Simulation summary

formula	case	theory	remark	Zn 2p3/2 binding energy shift relative to the substrate peak [eV]
hydroxylated wurtzite ZnO(0001), with 5.6 bridging OH per nm²	surface Zn atom (bonded to 4 O; 1.3 Å below the adsorbate-free surface's top heavy atom; one of 3 alike) beside reacted HCOOH (split into OH (on Zn) and CHO (on O and Zn)), coverage 0.92 per nm²	HSE06 ΔSCF on r2SCAN+rVV10 geometries	the slab has an unscreened polarization field; the slab's own field lowers the top's lines by roughly 0.2 eV against the substrate's; other products may be lower	0.51